First-principles data

Compound, Space group, Theory, Net magnetic moment [μB/atom]
RbPa2Br8, P-1, r2SCAN+rVV10, 0.3
orthorhombic FePd₅Au₆, Immm, r2SCAN, 0.3